2H-ScCuO2 (space group P63/mmc, No. 194), Gd atom occupying a Sc lattice site, substitution level 1/8 by MACE-MPA-0 (machine-learned potential) → substitution energy E_sub 0.7 eV
Ag1 Cu7(110) surface (space group P4/mmm, No. 123), thickness t = 3.7 Å by DFT (PBEsol) → workfunction 4.8 eV
Mg5RhCu4 (space group P4/mmm), neutral Cu vacancy (14-fold site), 40-atom cell, from the pure elements by vdW-DF2 (remark: doubtful: it includes the strain energy of another functional's geometry) → formation enthalpy 0.4 eV
S10 Sn4 Zr1 (space group C2/m, No. 12), free-standing 2D crystal, 2L by DFT-LDA → E_vac − E_CBM 6.0 eV
Br6 Tl2 Zr1 (space group R-3, No. 148), free-standing 2D crystal, 2L by mTASK → E_vac − E_CBM 3.3 eV
Ti2AlC MAX phase (space group P63/mmc, No. 194), Sb atom occupying a Ti lattice site, substitution level 1/16 by BEEF-vdW → substitution energy E_sub 4.3 eV
Ba4Sc3O10 (space group I4/mmm) by AM05 → near-Fermi-level density of states (DOS, window half-width ≈ 0.4 eV) 0.968 states/eV per atom
Cd1 O2 Zn1 (space group R3m, No. 160), N atom occupying an O lattice site (next to 3 Cd and 1 Zn), substitution level 1/16 by DFT-LDA → cell spin magnetic moment 1.031 μ_B, max. atomic spin moment m_s 0.685 μ_B
Rh1 Ru1 Si2 Sr1 (space group I-4m2, No. 119) by PET-MAD-S 1.6 (machine-learned potential) → G_Hill 62.54 GPa, Hill-averaged Young's modulus 148.0 GPa, single-crystal elastic constant C11 204.3 GPa, single-crystal elastic constant C12 70.14 GPa, single-crystal elastic constant C13 46.21 GPa, single-crystal elastic constant C33 71.89 GPa
Al3 As2 B3 P4 (space group Cm, No. 8), Cd atom occupying an Al lattice site (site 1 of 3), substitution level 1/6 by HSE06 hybrid DFT → substitution energy E_sub 1.7 eV
Au5Cu, (010) film, about 8 Å thick ({11-20} on the underlying hexagonal axes), with Li for the outermost Au by HSE06 hybrid DFT → calculated bandgap 0.0 eV
Sb1 Te1 Y2(110) surface (space group P4/mmm, No. 123), thickness t = 15.3 Å by HISS+SOC (remark: doubtful) → near-Fermi-level density of states (DOS, window half-width ≈ 0.2 eV) 0.356 states/eV per atom
Hf2TiTe6 (space group R-3), neutral Hf-on-Ti antisite, 36-atom cell by HSE06+D3(BJ) → near-Fermi-level density of states (DOS, window half-width ≈ 0.4 eV) 0.207 states/eV per atom
Cu1 Ni4 (space group C2/m, No. 12) by EAM (force field) → incompressibility 170 GPa
HfTeHI (space group R3m), neutral I vacancy, 28-atom cell, from the pure elements by rVV10 → formation enthalpy 2.9 eV
Ga2 Sr1 Y1 Zn2 (space group P-3m1, No. 164) by MACE-MPA-0 (machine-learned potential) → heat of formation -0.5 eV atom⁻¹